Simulation summary

Calculations on orthorhombic B1 Sc4 Se3 [Cmmm] with r2SCAN+rVV10 yield a mass density of 4.68 g/cm³, an energy relative to competing phases of 32 meV atom⁻¹, a cohesive energy per atom of 5.49 eV/atom and an electronic DOS g(EF) of 0.27 per eV per atom. With r2SCAN+rVV10, we obtain for monoclinic Ga1 Rh1 Y2 [P2₁/m] a bulk modulus of 82 GPa. Calculations on the point defect Znᵢ in hexagonal yttrium hexacyanocobaltate(III) [P6₃/mmc] with r2SCAN meta-GGA yield a binding energy (BE) of one additional Zn atom of -1.30 eV, an insertion voltage V_ins (one Zn atom added) of -0.65 V, a relaxation volume of one Zn interstitial of -0.5 Å^3 and a net spin moment change of the simulation cell after inserting one zinc atom of 0.00 μB. Calculations on hexagonal Hf3 Mg5 [P6̄m2] with r2SCAN+rVV10 yield a shear modulus μ of 36 GPa and an E of 91 GPa.